Crystal	Space group	Theory	RPA energy relative to competing phases [meV per atom]
Ga₇Ge₂	P-31m, No. 162	the RPA on the rivals' mixture (on r2SCAN's orbitals)	206
BaZn₂O₃	Immm, No. 71	the RPA on the rivals' mixture (on r2SCAN's orbitals)	16